crystal, space group, system, functional, surface formation energy [J m-2]
BiAuTe, "P2_13, No. 198", "(001) face, d_slab = 13.8 Å", DFT-r2SCAN, 0.28
Al3CoNb2, "P6_3/mmc, No. 194", "(10-10) face, d_slab = 4.4 Å", DFT-r2SCAN, 2.13